DFT results

crystal	space group	functional	magnetization M [μ_B/atom]
BaSrZr<sub>2</sub>O<sub>6</sub>	Pmc2<sub>1</sub>	r²SCAN	0.0